Calculated properties

PBEsol on r2SCAN geometries predicts that Bi diffusing by the vacancy mechanism in TaC (Fm-3m) (C-substitutional, in a pair with V_C, rich limits at Δμi = 0 or zero vacancy formation energy, whichever is reached first, without other compounds) (remark: the same calculation in r2SCAN missed its lab check; may not be converged with the cell's size; diffusion in real samples may be far faster) has an activation energy of diffusion with equilibrium vacancies (Ta-rich) of 3.58 eV and an activation energy of diffusion with equilibrium vacancies (C-rich) of 4.01 eV.